HSE06 run on 2H-aluminium nitride, Ti_{Al}-Hf_{Al}, charge 0, spin 1, about C1 symmetry, nucleus: N with 2 Al at 1.82 to 1.85 Å, 1 Hf at 2.02 Å and 1 Ti at 2.02 Å, 2.02 Å from the atom with the most spin (remark: the sign means little, as η is near 1) finished: quadrupole coupling eQVzz/h of ¹⁴N = 0.65 MHz, field-gradient asymmetry η = 0.91
r2SCAN on HSE06 geometries run on h-BN (P63/mmc), O on N's site next to O on N's site, at the measured lattice, charge +1, spin 1/2, about Cs symmetry, nucleus: N with 3 B at 1.43 to 1.48 Å, 2.9 Å from the atom with the most spin finished: quadrupole coupling eQVzz/h of ¹⁴N = -0.41 MHz, net spin on the atom (in its Voronoi cell) = 0.003 electrons
r2SCAN on HSE06 geometries run on wurtzite GaN (P63mc), Al on Ga's site next to Ca on Ga's site, charge +1, spin 1, about C1 symmetry, nucleus: N with 3 Ga at 1.96 to 1.98 Å and 1 Ca at 2.27 Å, with the most spin finished: quadrupole coupling eQVzz/h of ¹⁴N = 2.34 MHz, net spin on the atom (in its Voronoi cell) = 0.584 electrons
r2SCAN on HSE06 geometries run on beta-trisilicon tetranitride, Pd_{Si} defect, charge -2, spin 1, about Cs symmetry, nucleus: N with 3 Si at 1.73 to 1.77 Å, 3.11 Å from the atom with the most spin finished: quadrupole coupling eQVzz/h of ¹⁴N = -2.25 MHz, net spin on the atom (in its Voronoi cell) = 0.025 electrons
PBEsol on HSE06 geometries run on rutile tin(IV) oxide (P42/mnm), N_{O}-N_{O}, charge +2, spin 1, about C1 symmetry, nucleus: N with 1 N at 1.28 Å and 2 Sn at 2.12 to 2.34 Å, part of the defect and with the most spin (remark: the sign means little, as η is near 1) finished: quadrupole coupling eQVzz/h of ¹⁴N = 0.72 MHz
r2SCAN on HSE06 geometries run on alpha-aluminum(III) oxide, N_{O}-Mg_{Al}, charge -1, spin 1/2, about C1 symmetry, nucleus: N with 3 Al at 1.86 to 1.96 Å and 1 Mg at 2.18 Å, part of the defect and with the most spin finished: quadrupole coupling eQVzz/h of ¹⁴N = 6.22 MHz, net spin on the atom (in its Voronoi cell) = 0.829 electrons
r2SCAN on HSE06 geometries run on baddeleyite-type hafnium(IV) oxide, N_{i}-Zr_{Hf}, charge +2, spin 1/2, about C1 symmetry, nucleus: N with 2 O at 1.35 to 1.36 Å, 1 Zr at 2.40 Å and 3 Hf at 2.59 to 2.93 Å, part of the defect and with the most spin finished: quadrupole coupling eQVzz/h of ¹⁴N = 5.17 MHz, net spin on the atom (in its Voronoi cell) = 0.660 electrons
r2SCAN on HSE06 geometries run on 4H-carborundum (P63mc), N_{i}-Ti_{Si}, 4H polytype, charge 0, spin 1/2, on the quasi-cubic site of Si, about Cs symmetry, nucleus: N with 1 C at 1.34 Å, 1 Si at 1.67 Å and 1 Ti at 1.92 Å, part of the defect and with the most spin (remark: the sign means little, as η is near 1) finished: quadrupole coupling eQVzz/h of ¹⁴N = 1.82 MHz